Simulation summary

## Ti2Pd5 [P-1], Zr substituting for Ti, 1 in 8
PBEsol results
DOS near E_F (about ±0.4 eV): 0.711 states/eV per atom

## Zr2Ti2CrN5 [I4/mmm], neutral Zr vacancy, 50-atom cell
HSE06 results
DOS near E_F (about ±0.4 eV): 0.227 states/eV per atom
spin polarization ratio near the Fermi energy: -7.43 %
total spin moment per cell: 14.5 μ_B
largest atomic spin magnetic moment: 2.805 μ_B

## tetragonal GaAu₄La₂Ge₃ [P4̄m2], Cu at the Ga position, on 1 of 4 sublattice sites
HSEsol results
DOS near E_F (about ±0.4 eV): 0.286 states/eV per atom

## Pt2CuZn [P4/mmm], neutral Zn-on-Pt antisite, 32-atom cell
PBEsol results
DOS near E_F (about ±0.4 eV): 0.455 states/eV per atom